Simulation summary

| Crystal | Space group | Case | Theory | Remark | Energy of substitution [eV] |
|---|---|---|---|---|---|
| Sb3Y2Zr | I4/mmm | Pb-on-Sb substitution (next to 2 Y and 4 Zr), 1 of 15 replaced | HSE | - | 0.9 |
| CSi2 | Cm | N-on-C substitution (site 1 of 4), 1 of 12 replaced | HSE | doubtful: it includes the strain energy of another functional's geometry | 0.8 |
| CrF6Ni | R-3 | O-on-F substitution, 1 of 24 replaced | r2SCAN+rVV10 | - | 1.9 |
| HfTaNbC3 | P4mm | Ti substituting for Ta (site 2 of 2), 1 in 8 | r²SCAN | - | -0.8 |
| Cu2Mg2Sn2Sr | R-3m | Ag-on-Mg substitution, 1 of 8 replaced | r²SCAN | - | 0.3 |
| AuBaMg | P-6m2 | La-on-Ba substitution, 1 of 8 replaced | HSE | doubtful: it includes the strain energy of another functional's geometry | 0.1 |
| ordered Sn0.1875Si0.8125 | Pm | Pb-on-Sn substitution (site 2 of 3), 1 of 6 replaced | r²SCAN | - | 0.7 |
| HfNi3Zn2 | P-3m1 | Cu-on-Zn substitution (next to 3 Hf, 8 Ni and 3 Zn), 1 of 12 replaced | AM05 | doubtful: it includes the strain energy of another functional's geometry | 0.4 |